First-principles data

Tersoff (force field) predicts that cubic gallium arsenide (shear strain of +6.75% between the [110] and [001] directions) has an energy relative to the unstrained cell of 12.58 meV/atom and a shear stress of 2.641 GPa.
GGA-PBEsol gives Cu2Mn2AsSb (space group P4mm) (+2.4% uniaxial strain along [001], other dimensions held) (remark: not the ground state) a mean distance to the nearest neighbour of 2.567 Å, a shortest distance from Mn to its first shell of neighbours of 2.470 Å and a longest distance from Mn to its first shell of neighbours of 2.966 Å.